Q: What does r2SCAN+rVV10 give for the band of the O-H stretch of weakly hydrogen-bonded OH bonded to Hf and Si (one mode per cell) at the reacting site after the step O-HfCl3* + tBuOH → O-HfCl2(OtBu)* + HCl (earlier: HfCl4 binds at O-H and loses Cl as HCl) on α-cristobalite SiO2(101) with 4.9 single silanols per nm² (1.6 nm² cell) (remark: such values missed their lab check in r2SCAN+rVV10; the product may have lower forms)?
A: The vibrational frequency in the harmonic approximation is 3621 1/cm and the ν̃_harm with H replaced by ²H is 2636 1/cm.